First-principles data

HSE06@PBE gives Cl5CsPb2 (space group #140) a theoretical direct gap Eg,dir of 4.963 eV. GW (G0W0 from PBE) gives 2H-CuScO2 (space group P63/mmc) (-1% biaxial strain in the (0001) plane) a theoretical bandgap of 3.50 eV. As measured, unstrained CuScO2 (phase not stated) has an optical gap of 3.3 eV.